Simulation summary

1. am-InGaZnO₄, In atom (with a share of the trapped electrons; neighbours O at 2.19, 2.23, 2.35 and 2.36 Å; nearest metal Zn at 2.69 Å; 3.23 Å from the defect) at interstitial H (charge -1; as a hydroxyl; nearest metals Ga at 2.5 Å, In at 2.6 Å, Zn at 2.8 Å, Zn at 2.9 Å and In at 3.1 Å): HSE06 on r²SCAN geometries (remark: such values missed their lab check, which had only other elements; a learned potential made the glass; it may ionize in a larger cell; metals trap two of the electrons, and in HSE06 such forms are almost never as stable as charge +1; the sign means little, as η is near 1) C_Q(¹¹⁵In) -255 MHz, quadrupolar asymmetry 0.96